Simulation summary

Formula; Case; Theory; Remark; Result
β-phase Si3N4(0001) with surface group densities of 6.0 nm⁻² (NH2) and 6.0 nm⁻² (NH); "reaction N-WCl4* + NH3 + NH3 → N-WCl3(NH2)* + NH3·HCl (co-reactant's ligand exchange; following N-H* + WCl5 → N-WCl4* + HCl; the grafted W is bonded to one N of the surface; one surface proton has also moved), 1.50 nm² simulation cell"; HSE06-D3(BJ)//r2SCAN+rVV10; not checked against measurements; "coadsorption energy Eco-ads of both molecules before they react, negative if bound -1.31 eV; energy of the adsorbed products relative to the separated reactants, before desorption -0.64 eV"
amorphous SiO2 with 4.1 F per nm²; etch step (*O)3SiF + HF(g) + H2O(g) → (*O)2SiF2 + *OH + H2O(g) (HF breaking the Si-O back bond, with H2O as the proton's relay), at the Si that starts bonded to F at 1.56, O at 1.61, O at 1.62 and O at 1.64 Å, whose 1.64 Å bond breaks, 1.45 nm² cell; HSE06-D3(BJ)//r2SCAN+rVV10 with a CCSD(T) cluster correction; "not checked against measurements; one patch of a glass that a learned potential made; one site of one small amorphous model; the surface is metastable, as it has a lower form"; "E(slab with both reactants co-adsorbed) − E(slab) − ΣE(isolated molecules) -0.87 eV; energy of the separated products relative to the separated reactants -1.17 eV; reaction energy before product desorption (relative to isolated reactants) -1.72 eV; E_des of the gaseous product 0.55 eV"